Computed values

Crystal, Functional, Depth of the first electron [eV], Relaxation energy of the first electron [eV], Correlation energy U [eV], Binding energy [eV]
3-fold coordinated V_O in HfO₂ for Δμ(O) = −1.9 eV, "VASP (HSE06 single points, Freysoldt)", 2.10, 1.30, 0.516, 0.000